abstraction Al(C₂H₅)₃(g) + F(g) → Al(CH₃CH)(C₂H₅)₂(g) + HF(g) by r2SCAN-D4//ωB97X-D3(BJ) (remark: the same calculation in ωB97M-V missed its lab check on activation energies; the saddle lies below the separated products) => activation enthalpy at 298 K (from separated reactants, doublet path) -216.7 kJ/mol